At the r2SCAN level, rhombohedral intermetallic Ni2IrSn4 (R-3m) shows a density of 9.81 g/cm³, an energy above competing phases of 56 meV/atom, a cohesive energy of 4.40 eV/atom and a states at Fermi level of 0.37 per eV per atom.
According to HSE06, tetragonal thorium arsenide Th3As4 (P4/nmm) has a density of 9.11 g/cm³ and an energy above competing phases of 117 meV/atom.
According to r2SCAN+rVV10, trigonal lead bismuth telluride Pb3Bi2Te6 (P3_112) has a density of 7.71 g/cm³, an energy above competing phases of 44 meV/atom and a cohesive energy of 3.02 eV/atom.
At the r2SCAN+U level, monoclinic niobium vanadium oxide Nb2V2O5 (C2/m) shows a density of 6.07 g/cm³.
At the r2SCAN level, FeW6O12 (R3) shows a density of 9.12 g/cm³, an energy above competing phases of 48 meV/atom and a cohesive energy of 6.50 eV/atom.
At the r2SCAN+rVV10 level, orthorhombic Y2W3O12 (Pbcn) shows a density of 4.38 g/cm³ and a cohesive energy of 6.83 eV/atom. Experimentally, it has a density of 4.4 g/cm³.
At the r2SCAN level, cubic titanium vanadium iron silicide Ti5V4Fe15Si8 (F-43m) shows a density of 6.87 g/cm³, an energy above competing phases of 92 meV/atom, a cohesive energy of 5.05 eV/atom and a states at Fermi level of 0.29 per eV per atom.
According to r2SCAN, rhombohedral calcium copper phosphide CaCu4P2 (R-3m) has a density of 5.75 g/cm³, an energy above competing phases of 38 meV/atom, a cohesive energy of 3.97 eV/atom and a states at Fermi level of 0.19 per eV per atom.
According to r2SCAN, CuGa2AsSe2 (I-4m2) has a density of 5.45 g/cm³, an energy above competing phases of 12 meV/atom and a cohesive energy of 3.44 eV/atom.
At the r2SCAN level, orthorhombic lanthanum ruthenium iridium boride LaRuIrB2 (F222) shows a density of 9.90 g/cm³, an energy above competing phases of -42 meV/atom, a cohesive energy of 6.71 eV/atom and a states at Fermi level of 0.24 per eV per atom.
At the r2SCAN level, orthorhombic CuB6AsSe (Pmna) shows a density of 4.30 g/cm³, an energy above competing phases of 171 meV/atom and a cohesive energy of 5.20 eV/atom.
According to r2SCAN, SrCaO2 (R-3m) has a density of 4.30 g/cm³, an energy above competing phases of 28 meV/atom and a cohesive energy of 5.46 eV/atom.
According to r2SCAN, tetragonal AgThNTe (P4/nmm) has a density of 9.01 g/cm³, an energy above competing phases of -3 meV/atom and a cohesive energy of 5.31 eV/atom.
According to r2SCAN, Hf2(CN2)F6 (P4/mbm) has a density of 5.05 g/cm³, an energy above competing phases of 32 meV/atom and a cohesive energy of 6.16 eV/atom.
At the r2SCAN+rVV10 level, orthorhombic sodium lanthanum tin telluride NaLaSnTe3 (Imm2) shows a density of 5.47 g/cm³, an energy above competing phases of 26 meV/atom and a cohesive energy of 3.89 eV/atom.
At the r2SCAN level, monoclinic NaSrCa2Nb4O12 (Pm) shows a density of 5.07 g/cm³, an energy above competing phases of 30 meV/atom, a cohesive energy of 6.35 eV/atom and a states at Fermi level of 0.25 per eV per atom.
According to r2SCAN, cubic HfOSe (P2_13) has a density of 9.28 g/cm³, an energy above competing phases of 65 meV/atom and a cohesive energy of 6.52 eV/atom.
According to r2SCAN, tetragonal intermetallic MnAl2 (I4/mmm) has a density of 4.27 g/cm³ and a cohesive energy of 3.69 eV/atom.
At the r2SCAN level, tetragonal titanium iron osmium oxide Ti5FeOs2O (P4/mmm) shows a density of 9.46 g/cm³, an energy above competing phases of 26 meV/atom, a cohesive energy of 6.26 eV/atom and a states at Fermi level of 0.32 per eV per atom.
According to r2SCAN, monoclinic intermetallic Ba2RhCd (P2_1/m) has a density of 5.93 g/cm³, an energy above competing phases of 20 meV/atom, a cohesive energy of 2.92 eV/atom and a states at Fermi level of 0.51 per eV per atom.
At the r2SCAN level, monoclinic magnesium cadmium sulfide Mg5CdS6 (C2/m) shows a density of 3.26 g/cm³, an energy above competing phases of 26 meV/atom and a cohesive energy of 3.79 eV/atom.
At the r2SCAN+U level, Mn2PtO6 (Pnnm) shows a density of 7.58 g/cm³ and an energy above competing phases of 6 meV/atom.
At the r2SCAN+rVV10 level, La2RuN3 (C2/c) shows a density of 7.65 g/cm³, an energy above competing phases of 92 meV/atom, a cohesive energy of 6.00 eV/atom and a states at Fermi level of 0.48 per eV per atom.
According to r2SCAN, tetragonal Y5Ni4AuSnSb4 (I-4) has a density of 7.45 g/cm³, an energy above competing phases of 41 meV/atom and a cohesive energy of 4.68 eV/atom.
According to r2SCAN+U, triclinic ordered W0.5Mo1.5O3 (P1) has a density of 7.83 g/cm³ and an energy above competing phases of 115 meV/atom.
At the r2SCAN level, PrRe2Al2C (P4/mmm) shows a density of 9.71 g/cm³, an energy above competing phases of 72 meV/atom and a states at Fermi level of 0.52 per eV per atom.
At the rev-vdW-DF2 level, SnICl (Pnma) shows a density of 4.97 g/cm³ and an energy above competing phases of -7 meV/atom.
According to r2SCAN, hexagonal intermetallic Ho3Tm (P-6m2) has a density of 8.87 g/cm³ and a states at Fermi level of 0.913 per eV per atom.
At the LDA level, trigonal intermetallic SrAlSn (P3m1) shows a density of 4.75 g/cm³, an energy above competing phases of 29 meV/atom and a states at Fermi level of 0.28 per eV per atom.
According to r2SCAN, ZnSc15N16 (Im-3m) has a density of 4.42 g/cm³, an energy above competing phases of 50 meV/atom, a cohesive energy of 6.32 eV/atom and a states at Fermi level of 0.23 per eV per atom.
According to r2SCAN+rVV10, orthorhombic TmTh2Pt2AgSn3 (Imm2) has a density of 10.84 g/cm³ and an energy above competing phases of 31 meV/atom.
According to r2SCAN, Rb3Zn4As4Br (P4/mmm) has a density of 4.79 g/cm³, an energy above competing phases of 21 meV/atom, a cohesive energy of 2.42 eV/atom and a states at Fermi level of 0.20 per eV per atom.